Calculations on the Nᵢ defect in amorphous ZrO₂ with HSE06 (remark: this method missed its lab check; a learned potential made the glass) yield a trap level σ over sites (vertical transition 0 → +1, energies from Ev) of 0.37 eV, a trap level σ over sites (vertical transition 0 → -1, energies from Ev) of 0.36 eV, a trap level σ over sites (vertical transition -1 → 0, energies from Ev) of 0.39 eV, a trap level σ over sites (vertical transition -2 → -1, energies from Ev) of 0.25 eV, a trap level σ over sites (vertical transition -2 → -3, energies from Ev) of 0.20 eV and a trap level σ over sites (vertical transition -3 → -2, energies from Ev) of 0.27 eV.
Calculations on amorphous Al75Zr20Ti5 oxide with r2SCAN+rVV10 (remark: a learned potential made the glass; this method failed its lab check; its conductivities tend to be low) yield an Allen–Feldman (AF) thermal conductivity at T = 300 K of 1.25 W/mK and a thermal diffusivity D at T = 300 K of 0.506 mm²/s.